First-principles data

Formula & Symmetry & Case & Functional & Remark & Result & experiment \\
\hline
tetragonal CaY$_2$SnN & #123 & neutral nitrogen self-interstitial, periodic cell with 30 atoms & DFT (LDA) & - & density of states within about 0.4 eV of the Fermi level 0.373 states/eV per atom & - \\
Ag7Cu & Cmmm & - & MVS & - & density of states within about 0.4 eV of the Fermi level 0.253 states/eV per atom & - \\
tetragonal Nb$_2$Te & #129 & - & r2SCAN+SOC & - & density of states within about 0.4 eV of the Fermi level 0.621 states/eV per atom & - \\
Mn2FeInN & P4/mmm & neutral Va_Mn, periodic cell with 30 atoms & DFT-r2SCAN & - & density of states within about 0.4 eV of the Fermi level 0.519 states/eV per atom; spin polarisation near the Fermi level -35.59 %; net spin moment of the cell 50.93 μB; largest spin moment on one atom 3.327 μB & - \\
monoclinic ordered Zr$_{0.5}$Ti$_{0.5}$Te$_2$ & #10 & tin substitutional on tellurium (next to 1 Ti and 2 Zr), site fraction 1/16 & optPBE-vdW & - & density of states within about 0.4 eV of the Fermi level 0.571 states/eV per atom & - \\
SrMgZnGa2 & I-4m2 & - & MS2 & - & density of states within about 0.4 eV of the Fermi level 0.407 states/eV per atom & - \\
Ir2AuSi2 & I4/mmm & - & DFT (LDA) & - & density of states within about 0.4 eV of the Fermi level 0.205 states/eV per atom & - \\
α-Sr$_2$VO$_4$ & - & gadolinium substitutional on vanadium, site fraction 1/5 & BEEF-vdW & - & density of states within about 0.4 eV of the Fermi level 0.239 states/eV per atom; spin polarisation near the Fermi level 76.99 %; net spin moment of the cell 9.836 μB; largest spin moment on one atom 6.720 μB & - \\
CaGe2P2 & R-3m & Sb substituting for Ge, 1 in 14 & rVV10 & - & density of states within about 0.4 eV of the Fermi level 0.194 states/eV per atom & - \\
orthorhombic Pd$_2$In & #62 & platinum substitutional on palladium (site 1 of 2), site fraction 1/16 & optPBE-vdW & - & density of states within about 0.4 eV of the Fermi level 0.384 states/eV per atom & - \\
orthorhombic Fe$_2$Pt$_3$Ni$_3$ & #22 & - & DFT-PBEsol & doubtful: it relaxed to a cell whose proportions differ from the given one's by over 8% & density of states within about 0.4 eV of the Fermi level 0.948 states/eV per atom; spin polarisation near the Fermi level -52.77 %; largest spin moment on one atom 3.088 μB & - \\
Sc2IrCo & Fm-3m & neutral Co-on-Ir antisite, 32-atom cell & DFT-PBEsol & - & density of states within about 0.4 eV of the Fermi level 0.417 states/eV per atom; spin polarisation near the Fermi level 13.86 %; net spin moment of the cell 2.219 μB; largest spin moment on one atom 0.456 μB & - \\
monoclinic HfVSe$_3$Te & #6 & - & rev-vdW-DF2 & doubtful: the cell isn't fully relaxed & density of states within about 0.4 eV of the Fermi level 0.545 states/eV per atom; spin polarisation near the Fermi level 55.66 %; largest spin moment on one atom 1.285 μB & - \\
monoclinic CsSnSb & #12 & neutral vacant cesium site, periodic cell with 36 atoms & DFT (LDA) & - & density of states within about 0.4 eV of the Fermi level 0.261 states/eV per atom & - \\
tetragonal chromium mononitride & #139 & - & DFT-r2SCAN & - & density of states within about 0.4 eV of the Fermi level 0.174 states/eV per atom; largest spin moment on one atom 2.319 μB & CrN (NaCl type): ordered moment = 2.4 μB (for Cr, low temperature, neutron diffraction) \\
Ba6Sn3AlIn2 & Cm & - & vdW-DF & - & density of states within about 0.4 eV of the Fermi level 0.504 states/eV per atom & - \\
orthorhombic Mg$_{14}$ZrAl & #38 & cadmium substitutional on magnesium (site 7 of 7), 7.14% Cd-doped & DFT-PBEsol & - & density of states within about 0.4 eV of the Fermi level 0.468 states/eV per atom & - \\
L12 AuCu$_3$ & - & niobium substitutional on copper, site fraction 1/24 & rev-vdW-DF2 & - & density of states within about 0.4 eV of the Fermi level 0.401 states/eV per atom & - \\
tetragonal Hf$_2$MnPd$_9$ & #123 & scandium substitutional on hafnium, site fraction 1/4 & DFT-PBEsol & - & density of states within about 0.4 eV of the Fermi level 0.620 states/eV per atom; spin polarisation near the Fermi level 12.34 %; net spin moment of the cell 8.271 μB; largest spin moment on one atom 3.970 μB & - \\
monoclinic IrPt$_5$Pd$_4$Si$_5$ & #5 & middle impurity pair & r2SCAN+SOC & - & density of states within about 0.4 eV of the Fermi level 0.314 states/eV per atom & - \\
monoclinic YNi$_{11}$Si & #12 & neutral antisite yttrium on the nickel sublattice (next to 12 Ni, 1 Si and 1 Y), periodic cell with 26 atoms & SOGGA & - & density of states within about 0.4 eV of the Fermi level 1.243 states/eV per atom; net spin moment of the cell 0.005 μB; largest spin moment on one atom 0.001 μB & - \\
hexagonal TiPtIn & #189 & - & BEEF-vdW & - & density of states within about 0.4 eV of the Fermi level 0.694 states/eV per atom; spin polarisation near the Fermi level 15.03 %; largest spin moment on one atom 0.344 μB & - \\
monoclinic Y$_6$CoCu$_5$ & #12 & gold substitutional on copper (site 2 of 3), site fraction 1/10 & DFT-HSE06 & - & density of states within about 0.4 eV of the Fermi level 0.553 states/eV per atom & - \\
trigonal LaAl$_2$C$_2$ & #164 & - & DFT-r2SCAN & - & density of states within about 0.4 eV of the Fermi level 0.236 states/eV per atom & - \\
BaNi3Zn2 & P6/mmm & - & MS-PBEl & - & density of states within about 0.4 eV of the Fermi level 0.504 states/eV per atom & - \\
tetragonal La$_2$PdPtGe$_2$N$_2$ & #115 & - & TM & - & density of states within about 0.4 eV of the Fermi level 0.363 states/eV per atom & - \\
hexagonal ZrPtGa & #189 & - & SG4 & - & density of states within about 0.4 eV of the Fermi level 0.370 states/eV per atom & - \\
TaIrSi & Pnma & Nb substituting for Ta, 1 in 8 & r2SCAN+SOC & - & density of states within about 0.4 eV of the Fermi level 0.283 states/eV per atom & - \\
B2 rhodium aluminide & #221 & cobalt substitutional on rhodium, site fraction 1/16 & AM05 & - & density of states within about 0.4 eV of the Fermi level 0.344 states/eV per atom & - \\
tetragonal ScRhIn$_5$ & #123 & - & DFT-PBEsol & - & density of states within about 0.4 eV of the Fermi level 0.354 states/eV per atom & - \\
hexagonal Ti$_2$FeAl$_3$ & #194 & - & DFT-r2SCAN & - & density of states within about 0.4 eV of the Fermi level 0.758 states/eV per atom; spin polarisation near the Fermi level -0.49 %; largest spin moment on one atom 1.957 μB & - \\
tetragonal Ta$_2$Mo$_3$ & #123 & niobium substitutional on molybdenum (site 2 of 4), 8.33% Nb-doped & DFT-r2SCAN & - & density of states within about 0.4 eV of the Fermi level 0.668 states/eV per atom & - \\